Formula  Case  Method  Remark  LTC at 300 K with a 20 nm boundary MFP [W/(m·K)]  LTC at 300 K with a 100 nm boundary MFP [W/(m·K)]  LTC at 300 K with a 1000 nm boundary MFP [W/(m·K)]
cubic aluminum phosphide  point defect Ti_Al, charge +1, no free-carrier scattering, 1e20 defects/cm³  HSE06 (partly with r²SCAN force constants) + T-matrix and Boltzmann transport  the same calculation in r2SCAN missed its lab check on dopants that give free carriers; the defect's scattering is probably a little low  11.1  23.1  40.7